formula; system; method; remark; result
free pair of neutral copper and germanium atoms; lowest state found, referenced to the free atoms; scalar-relativistic MP2; not checked against measurements; "V(r = 0.9 Å) 167.3 eV; V(r = 1 Å) 97.05 eV; V(r = 1.1 Å) 57.70 eV; V(r = 1.2 Å) 34.75 eV; V(r = 1.3 Å) 20.89 eV; V(r = 1.4 Å) 12.29 eV"
an isolated pair of neutral Rb and Lu atoms; lowest electronic state found, relative to the separate atoms; scalar-relativistic LDA; not checked against measurements; "V(r = 0.35 Å) 8941.6 eV; V(r = 0.4 Å) 6098.2 eV; V(r = 0.45 Å) 4297.4 eV; V(r = 0.5 Å) 3087.9 eV; V(r = 0.6 Å) 1616.2 eV; V(r = 0.7 Å) 903.8 eV"
an isolated pair of neutral H and As atoms; lowest electronic state found, relative to the separate atoms; scalar-relativistic ωB97M-V; not checked against measurements; "V(r = 0.25 Å) 430.7 eV; V(r = 0.3 Å) 280.8 eV; V(r = 0.35 Å) 192.8 eV; V(r = 0.4 Å) 138.2 eV; V(r = 0.45 Å) 102.4 eV; V(r = 0.5 Å) 77.59 eV"
free pair of neutral neon and sulfur atoms; lowest state found, referenced to the free atoms; scalar-relativistic PBE0; not checked against measurements; "V(r = 0.8 Å) 87.10 eV; V(r = 0.9 Å) 52.19 eV; V(r = 1 Å) 32.20 eV; V(r = 1.1 Å) 20.42 eV; V(r = 1.2 Å) 13.31 eV; V(r = 1.3 Å) 8.947 eV"
free pair of neutral aluminum and barium atoms; lowest state found, referenced to the free atoms; scalar-relativistic ωB97M-V; not checked against measurements; "V(r = 0.25 Å) 7653.6 eV; V(r = 0.3 Å) 5100.4 eV; V(r = 0.35 Å) 3502.6 eV; V(r = 0.4 Å) 2458.8 eV; V(r = 0.45 Å) 1779.3 eV; V(r = 0.5 Å) 1328.5 eV"
free pair of neutral selenium and platinum atoms; lowest state found, referenced to the free atoms; scalar-relativistic CCSD(T); "not checked against measurements; lacks spin-orbit coupling, which matters here"; "V(r = 1.1 Å) 131.4 eV; V(r = 1.2 Å) 80.41 eV; V(r = 1.3 Å) 48.64 eV; V(r = 1.4 Å) 28.60 eV; V(r = 1.5 Å) 15.86 eV; V(r = 1.6 Å) 7.751 eV"
free pair of neutral boron and magnesium atoms; lowest state found, referenced to the free atoms; scalar-relativistic r2SCAN; not checked against measurements; "V(r = 0.3 Å) 690.4 eV; V(r = 0.35 Å) 495.8 eV; V(r = 0.4 Å) 360.0 eV; V(r = 0.45 Å) 264.2 eV; V(r = 0.5 Å) 196.3 eV; V(r = 0.6 Å) 113.2 eV"
free pair of neutral aluminum and manganese atoms; lowest state found, referenced to the free atoms; scalar-relativistic PBE0; not checked against measurements; "V(r = 0.45 Å) 908.0 eV; V(r = 0.5 Å) 670.0 eV; V(r = 0.6 Å) 392.3 eV; V(r = 0.7 Å) 247.5 eV; V(r = 0.8 Å) 158.8 eV; V(r = 0.9 Å) 99.01 eV"
free pair of neutral bromine and barium atoms; lowest state found, referenced to the free atoms; scalar-relativistic r2SCAN; not checked against measurements; "V(r = 0.7 Å) 953.1 eV; V(r = 0.8 Å) 578.3 eV; V(r = 0.9 Å) 367.5 eV; V(r = 1 Å) 244.6 eV; V(r = 1.1 Å) 167.6 eV; V(r = 1.2 Å) 116.0 eV"
an isolated pair of neutral O and Pd atoms; lowest electronic state found, relative to the separate atoms; scalar-relativistic PBE0; not checked against measurements; "V(r = 1.1 Å) 24.36 eV; V(r = 1.2 Å) 12.97 eV; V(r = 1.3 Å) 6.050 eV; V(r = 1.4 Å) 1.946 eV; V(r = 1.5 Å) -0.398 eV; V(r = 1.6 Å) -1.648 eV"
free pair of neutral chromium and ruthenium atoms; lowest state found, referenced to the free atoms; scalar-relativistic LDA; not checked against measurements; "V(r = 0.25 Å) 10737.4 eV; V(r = 0.3 Å) 7013.1 eV; V(r = 0.35 Å) 4685.3 eV; V(r = 0.4 Å) 3265.5 eV; V(r = 0.45 Å) 2339.6 eV; V(r = 0.5 Å) 1714.7 eV"
free pair of neutral calcium and palladium atoms; lowest state found, referenced to the free atoms; scalar-relativistic MP2; not checked against measurements; "V(r = 0.3 Å) 6397.8 eV; V(r = 0.35 Å) 4317.1 eV; V(r = 0.4 Å) 3012.5 eV; V(r = 0.45 Å) 2173.8 eV; V(r = 0.5 Å) 1608.8 eV; V(r = 0.6 Å) 932.0 eV"
free pair of neutral chromium and nickel atoms; lowest state found, referenced to the free atoms; scalar-relativistic r2SCAN; not checked against measurements; "V(r = 0.25 Å) 7345.8 eV; V(r = 0.3 Å) 4725.6 eV; V(r = 0.35 Å) 3210.7 eV; V(r = 0.4 Å) 2280.8 eV; V(r = 0.45 Å) 1605.3 eV; V(r = 0.5 Å) 1118.7 eV"
free pair of neutral copper and iridium atoms; lowest state found, referenced to the free atoms; scalar-relativistic ωB97M-V; not checked against measurements; "V(r = 0.35 Å) 7828.4 eV; V(r = 0.4 Å) 5298.3 eV; V(r = 0.45 Å) 3716.4 eV; V(r = 0.5 Å) 2672.4 eV; V(r = 0.6 Å) 1414.0 eV; V(r = 0.7 Å) 765.6 eV"
free pair of neutral yttrium and lutetium atoms; lowest state found, referenced to the free atoms; scalar-relativistic MP2; "not checked against measurements; less sure, as one determinant describes the pair poorly"; "V(r = 0.5 Å) 3230.6 eV; V(r = 2.6 Å) -0.322 eV"
an isolated pair of neutral Tc and Au atoms; lowest electronic state found, relative to the separate atoms; scalar-relativistic ωB97M-V; not checked against measurements; "V(r = 1.5 Å) 27.05 eV; V(r = 1.6 Å) 17.43 eV; V(r = 1.8 Å) 6.340 eV; V(r = 2 Å) 1.366 eV; V(r = 2.2 Å) -0.888 eV"
free pair of neutral tin and rhenium atoms; lowest state found, referenced to the free atoms; scalar-relativistic MP2; not checked against measurements; V(r = 1 Å) 291.1 eV
free pair of neutral sulfur and lead atoms; lowest state found, referenced to the free atoms; scalar-relativistic ωB97M-V; not checked against measurements; "V(r = 0.7 Å) 644.8 eV; V(r = 0.8 Å) 391.2 eV; V(r = 0.9 Å) 242.5 eV"
free pair of neutral argon and lanthanum atoms; lowest state found, referenced to the free atoms; scalar-relativistic LDA; not checked against measurements; "V(r = 0.6 Å) 977.8 eV; V(r = 0.7 Å) 589.4 eV; V(r = 0.8 Å) 379.0 eV; V(r = 0.9 Å) 254.2 eV; V(r = 1 Å) 174.1 eV; V(r = 1.1 Å) 118.9 eV"
free pair of neutral sulfur and potassium atoms; lowest state found, referenced to the free atoms; scalar-relativistic CCSD(T); not checked against measurements; "V(r = 0.45 Å) 971.0 eV; V(r = 0.5 Å) 730.2 eV; V(r = 0.6 Å) 445.7 eV; V(r = 0.7 Å) 294.8 eV; V(r = 0.8 Å) 199.6 eV; V(r = 0.9 Å) 130.7 eV"
free pair of neutral helium and molybdenum atoms; lowest state found, referenced to the free atoms; scalar-relativistic MP2; not checked against measurements; "V(r = 0.7 Å) 73.30 eV; V(r = 0.8 Å) 46.32 eV; V(r = 0.9 Å) 30.27 eV; V(r = 1 Å) 19.84 eV; V(r = 1.1 Å) 13.10 eV; V(r = 1.2 Å) 8.779 eV"
free pair of neutral scandium and hafnium atoms; lowest state found, referenced to the free atoms; scalar-relativistic LDA; "not checked against measurements; lacks spin-orbit coupling, which matters here"; "V(r = 1.6 Å) 5.336 eV; V(r = 1.8 Å) -0.079 eV; V(r = 2 Å) -2.189 eV; V(r = 2.2 Å) -2.711 eV"
free pair of neutral neon and zinc atoms; lowest state found, referenced to the free atoms; scalar-relativistic Hartree-Fock; not checked against measurements; "V(r = 0.45 Å) 807.3 eV; V(r = 0.5 Å) 591.4 eV; V(r = 0.6 Å) 337.3 eV; V(r = 0.7 Å) 205.3 eV; V(r = 0.8 Å) 129.8 eV; V(r = 0.9 Å) 80.58 eV"
free pair of neutral boron and cadmium atoms; lowest state found, referenced to the free atoms; scalar-relativistic MP2; not checked against measurements; "V(r = 1.5 Å) 5.099 eV; V(r = 1.6 Å) 3.174 eV; V(r = 1.8 Å) 1.017 eV; V(r = 2 Å) 0.673 eV; V(r = 2.2 Å) 0.341 eV"
free pair of neutral niobium and tellurium atoms; lowest state found, referenced to the free atoms; scalar-relativistic CCSD(T); not checked against measurements; "V(r = 0.8 Å) 615.6 eV; V(r = 0.9 Å) 387.1 eV; V(r = 1 Å) 254.0 eV; V(r = 1.1 Å) 170.5 eV; V(r = 1.2 Å) 115.2 eV; V(r = 1.3 Å) 78.09 eV"
free pair of neutral rubidium and cadmium atoms; lowest state found, referenced to the free atoms; scalar-relativistic PBE0; not checked against measurements; "V(r = 1.3 Å) 61.91 eV; V(r = 1.4 Å) 42.87 eV; V(r = 1.5 Å) 30.09 eV; V(r = 1.6 Å) 21.41 eV; V(r = 1.8 Å) 11.36 eV; V(r = 2 Å) 6.399 eV"
Pd + Pd system (two neutral atoms in free space); lowest state found, referenced to the free atoms; scalar-relativistic PBE0; not checked against measurements; "V(r = 0.8 Å) 570.3 eV; V(r = 0.9 Å) 341.3 eV; V(r = 1 Å) 212.3 eV; V(r = 1.1 Å) 135.9 eV; V(r = 1.2 Å) 87.34 eV; V(r = 1.3 Å) 56.12 eV"
free pair of neutral helium and oxygen atoms; lowest state found, referenced to the free atoms; scalar-relativistic CCSD(T); not checked against measurements; "V(r = 0.05 Å) 3431.8 eV; V(r = 0.07 Å) 2215.1 eV; V(r = 0.1 Å) 1351.4 eV; V(r = 0.125 Å) 970.6 eV; V(r = 0.15 Å) 726.7 eV; V(r = 0.2 Å) 436.3 eV"
free pair of neutral indium and tellurium atoms; lowest state found, referenced to the free atoms; scalar-relativistic ωB97M-V; not checked against measurements; "V(r = 1.4 Å) 50.98 eV; V(r = 1.5 Å) 33.32 eV; V(r = 1.6 Å) 21.51 eV; V(r = 1.8 Å) 7.981 eV; V(r = 2 Å) 1.652 eV; V(r = 2.2 Å) -1.152 eV"
free pair of neutral ruthenium and iridium atoms; lowest state found, referenced to the free atoms; scalar-relativistic r2SCAN; not checked against measurements; "V(r = 0.4 Å) 7674.4 eV; V(r = 0.45 Å) 5323.1 eV; V(r = 0.5 Å) 3770.8 eV; V(r = 0.6 Å) 2041.3 eV; V(r = 0.7 Å) 1172.3 eV; V(r = 0.8 Å) 682.7 eV"
free pair of neutral cadmium and rhenium atoms; lowest state found, referenced to the free atoms; scalar-relativistic ωB97M-V; not checked against measurements; "V(r = 0.9 Å) 432.2 eV; V(r = 1 Å) 268.6 eV"
free pair of neutral magnesium and iridium atoms; lowest state found, referenced to the free atoms; scalar-relativistic LDA; not checked against measurements; "V(r = 0.25 Å) 8722.4 eV; V(r = 0.3 Å) 5560.2 eV; V(r = 0.35 Å) 3727.0 eV; V(r = 0.4 Å) 2598.0 eV; V(r = 0.45 Å) 1855.0 eV; V(r = 0.5 Å) 1343.6 eV"